the Mn-Pd-Zn compound Mn2Pd9Zn [P4/mmm, No. 123] was studied in r²SCAN, where its density of states at the Fermi level equals 0.89 per eV per atom.

Within r²SCAN, the Co-Cu-Al compound Co3CuAl4 [P4/mmm, No. 123] is found to have an interband contribution to ε2 at 3 eV of 11 and an interband contribution to ε2 at 5 eV of 9.2.

Within r2SCAN shifted to the HSE06 gap, pyrochlore Hg2Sb2O7 is found to have a refractive index extrapolated to infinite wavelength of 2.13, an electronic contribution to the dielectric constant of 4.53, a n(589 nm) of 2.23, a direct absorption edge (α = 1 μm⁻¹) of 2.69 eV, a calculated absorption onset energy minus bandgap of 1.21 eV and a direct absorption edge (α = 10 μm⁻¹) of 3.54 eV.

Within r²SCAN, NiPdCuGa [I-4m2] is found to have an ωp of 6.66 eV, a r.m.s. Fermi speed of 8.88 ×10⁵ m/s, a resistivity–mean free path product (ρλ) of 9.96 ×10⁻¹⁶ Ω m², an ωp,min of 5.64 eV, a plasma frequency along the direction where it is highest of 8.34 eV and a product of resistivity and electron mean free path along the most favourable axis of 6.45 ×10⁻¹⁶ Ω m².